Simulation summary

TaPtSe4 (space group P2/m, No. 10)
functional: PET-OMat-S (machine-learned potential)
remark: doubtful: it includes the strain energy of another functional's geometry
total energy with respect to the P-3m1 configuration with 0% unlike-atom pairs: 90.04 meV per atom

ScTiPbN (space group P63mc, No. 186)
functional: LDA
remark: doubtful: it includes the strain energy of another functional's geometry
total energy with respect to the P-3m1 configuration with 0% unlike-atom pairs: 9.730 meV per atom

ZrTaGaC (space group P-6m2, No. 187)
functional: GGA-PBEsol
remark: doubtful
total energy with respect to the P-3m1 configuration with 0% unlike-atom pairs: 7.921 meV per atom